First-principles data

Crystal; Case; Method; Remark; Initial-state In 1s binding-energy shift (relative to its element's mean in the defect-free film) [eV]; Initial-state In 1s binding-energy shift (relative to the same atom without the defect) [eV]
amorphous phase of InGaZnO4 (3 K/ps quench); "In atom (bonded to 5 O; to 6 O without the defect; 2.06 Å from the defect) at an O vacancy (charge 0; the missing O was bonded to 3 In; nearest metals In at 1.7 Å, In at 2.1 Å, In at 2.4 Å, Ga at 2.9 Å and Ga at 3.5 Å)"; r²SCAN; "not checked against measurements; a learned potential made the glass; with the core hole its sign may differ"; -0.05; 0.39
amorphous oxide of In and Ga in the atomic ratio 1:1; "In atom (bonded to 6 O; 3.22 Å from the defect) at an O vacancy holding two H (charge +2; as one H on metal and a hydroxyl; the missing O was bonded to 1 In and 2 Ga; nearest metals Ga at 1.6 Å, In at 2.1 Å, Ga at 2.7 Å, Ga at 3.0 Å and In at 3.2 Å)"; r²SCAN; "not checked against measurements; a learned potential made the glass; without the cell's charged background, about 0.2 eV higher per unit of positive charge; with the core hole its sign may differ"; -0.10; -0.01
amorphous phase of In-Ga-Zn-O with 10:1:1 cation stoichiometry; "In atom (bonded to 5 O and 1 H; to 6 O without the defect; 2.21 Å from the defect) at an O vacancy holding one H (charge -1; as H on metal; the missing O was bonded to 4 In; nearest metals In at 2.2 Å, In at 2.2 Å, In at 2.2 Å, In at 2.3 Å and In at 3.6 Å)"; r²SCAN; "not checked against measurements; a learned potential made the glass; it may ionize in a larger cell; metals trap two of the electrons, and in HSE06 such forms are almost never as stable as charge +1; without the cell's charged background, about 0.2 eV higher per unit of positive charge; with the core hole its sign may differ"; 0.14; 0.28
amorphous phase of In-Ga-Zn-O with 4:2:3 cation stoichiometry; "In atom (bonded to 5 O; 2.68 Å from the defect) at an O vacancy (charge +2; the missing O was bonded to 2 In, 1 Ga and 1 Zn; nearest metals Zn at 1.8 Å, Ga at 2.5 Å, In at 2.6 Å, In at 2.7 Å and Zn at 3.5 Å)"; r²SCAN; "not checked against measurements; a learned potential made the glass; the structure isn't a minimum in HSE06; without the cell's charged background, about 0.2 eV higher per unit of positive charge; with the core hole its sign may differ"; 0.37; 0.32
amorphous phase of In-Ga-Zn-O with 1:1:2 cation stoichiometry; "In atom (with a share of the trapped electrons; neighbours O at 2.14, 2.17, 2.34 and 2.45 Å; nearest metal Zn at 2.62 Å; 1.8 Å from the defect) at an O vacancy (charge 0; the missing O was bonded to 2 In and 2 Zn; nearest metals Zn at 1.7 Å, In at 1.8 Å, In at 2.5 Å, Zn at 2.6 Å and Zn at 3.5 Å)"; r²SCAN; "not checked against measurements; a learned potential made the glass; with the core hole its sign may differ"; 0.23; -0.04
amorphous In-Ga-Zn oxide (In:Ga:Zn = 2:1:1); "In atom (bonded to 6 O; 3.44 Å from the defect) at an O vacancy holding one H (charge -1; as H on metal; the missing O was bonded to 1 In, 1 Ga and 1 Zn; nearest metals In at 2.2 Å, In at 2.6 Å, Ga at 3.3 Å, Zn at 3.6 Å and Ga at 3.8 Å)"; r²SCAN; "not checked against measurements; a learned potential made the glass; it may ionize in a larger cell; metals trap two of the electrons, and in HSE06 such forms are almost never as stable as charge +1; includes a lasting rearrangement of the glass; without the cell's charged background, about 0.2 eV higher per unit of positive charge; with the core hole its sign may differ"; -0.16; 0.05
amorphous In-Ga-Zn oxide (In:Ga:Zn = 1:2:1); "In atom (with a share of the trapped electrons; neighbours O at 2.07, 2.11, 2.20, 2.23 and 2.32 Å; nearest metal In at 2.76 Å; 2.04 Å from the defect) at an O vacancy (charge 0; the missing O was bonded to 3 In; nearest metals In at 1.8 Å, In at 2.0 Å, In at 2.6 Å, Ga at 3.4 Å and Ga at 4.0 Å)"; r²SCAN; "not checked against measurements; a learned potential made the glass; includes a lasting rearrangement of the glass; with the core hole its sign may differ"; -0.50; 0.32
amorphous oxide of In and Zn in the atomic ratio 1:1; "In atom (bonded to 5 O; 3.66 Å from the defect) at an O vacancy holding one H (charge +1; as H on metal; the missing O was bonded to 1 In and 3 Zn; nearest metals Zn at 1.7 Å, In at 2.2 Å, Zn at 2.4 Å, Zn at 2.5 Å and In at 3.3 Å)"; r²SCAN; "not checked against measurements; a learned potential made the glass; without the cell's charged background, about 0.2 eV higher per unit of positive charge; with the core hole its sign may differ"; -0.21; -0.02